Simulation summary

crystal	case	method	remark	result
the gas-phase reaction ZrCl3(NHiPr) → ZrHCl3 + HN=CMe2	-	transition-state theory on CCSD(T)//PBE0-D3(BJ)	not checked against measurements; the saddle lies below the separated products	log10[k∞(200 °C)/s⁻¹] -4.9; log10[k∞(300 °C)/s⁻¹] -1.0; log10[k∞(400 °C)/s⁻¹] 1.2
dissociation of adsorbed CH3Cl into adsorbed CH3 and Cl on W(110)	-	r²SCAN+rVV10//rev-vdW-DF2	not checked against measurements	surface reaction energy ΔE, each adsorbate in its own cell -2.76 eV
MeOH adsorbed on hydroxylated wurtzite ZnO(10-10), with 3.0 terminal OH, 3.0 bridging OH and 3.0 H2O per nm²	associative (non-dissociative) adsorption at 0.75 nm⁻²	RPBE-D3//r²SCAN+rVV10	not checked against measurements	adsorption energy, defined as E(adsorbate/surface) − E(surface) − E(free adsorbate) -0.59 eV
O vacancy near the interface of orthorhombic Hf0.5Zr0.5O2(100) on amorphous Al2O3	d = 0.0 Å from interface 1 into a-Al2O3, first shell 2 Al / 1 Hf / 1 Zr	HSE06	one site in one model; the glass itself may hold the carrier; this method missed its lab check	ε(0/-1) − E_VBM (orthorhombic Hf0.5Zr0.5O2) 5.29 eV; transition level below conduction band of orthorhombic Hf0.5Zr0.5O2 (0/-1) 0.27 eV; Et − Ev (0/-1), a-Al2O3 4.96 eV; depth of the (0/-1) defect level below the conduction band edge of amorphous Al2O3 0.48 eV
pristine (001) facet of monoclinic-phase WO3	ordered monolayer of the phosphonic acid C2H7O3P (R-PO(OH)2 → RPO3H* + H*, R = ethyl, H* on a surface anion), 3.69 × 10¹⁴ molecules/cm², 2 per cell	BEEF-vdW on rev-vdW-DF2 geometries	this kind of calculation missed its lab check; such changes were mostly too negative; protons moved, so the layer isn't quite the equation's product	work function change upon coating (vacuum level shift, no band bending) -1.82 eV
amorphous 4:1:1 indium-gallium-zinc oxide	In atom (neighbours O at 2.13, 2.15, 2.17 and 2.24 Å; H at 1.77 Å; nearest metal In at 3.08 Å; 1.77 Å from the defect) at interstitial H (charge -1; as H on metal; nearest metals In at 1.8 Å, In at 2.5 Å, In at 2.9 Å, Zn at 3.3 Å and Zn at 3.5 Å)	HSE06 on r²SCAN geometries	such values missed their lab check, which had only other elements; a learned potential made the glass; usually not the lowest form at this charge; includes a lasting rearrangement of the glass	indium-115 quadrupolar coupling C_Q -314 MHz; EFG asymmetry parameter η 0.87
amorphous 2:1:3 indium-gallium-zinc oxide	In atom (neighbours O at 2.05, 2.08 and 2.20 Å; nearest metal Zn at 3.00 Å; 1.89 Å from the defect) with the most spin in its sphere at an O vacancy (charge +1; the missing O was bonded to 2 In and 2 Zn; nearest metals In at 1.9 Å, Zn at 2.1 Å, In at 2.4 Å, Zn at 2.5 Å and Zn at 3.5 Å)	LAK on r²SCAN geometries	a learned potential made the glass; this form is never the stable one in HSE06	integrated s spin density within the atom's PAW sphere 0.106 electrons; spin-up minus spin-down p occupancy of the atom's PAW sphere 0.093 electrons; net spin of d character in the atom's projector augmented-wave sphere 0.002 electrons
W 4-mer on monolayer hexagonal BN	lowest-energy isomer identified, without surface reaction	rev-vdW-DF2	the same calculation in r2SCAN+rVV10 missed its lab check; a cluster changed between flat and heaped in this method; the flat form isn't level	binding energy per atom relative to isolated adatoms (positive = bound) 4.06 eV; energy cost of splitting off one atom as an isolated adatom 5.45 eV; formation energy per metal atom (reference: bulk metal) 4.32 eV; Eb/n relative to isolated gas-phase atoms (positive = bound) 4.42 eV; energy required to break up into separate 2- and 2-atom clusters on the surface 5.76 eV